DFT results

amorphous InGaZnO4 (a-InGaZnO4), O atom (bonded to 2 Ga and 1 Zn; 3.32 Å from the defect) at an O vacancy (charge +2; the missing O was bonded to 1 Ga and 2 Zn; nearest metals Zn at 2.3 Å, Zn at 3.0 Å, Ga at 3.4 Å, Zn at 3.5 Å and Ga at 3.6 Å)
functional: HSE06 on r2SCAN geometries
remark: such values missed their lab check; a learned potential made the glass; includes a lasting rearrangement of the glass
¹⁷O NMR quadrupolar coupling parameter C_Q: 5.00 MHz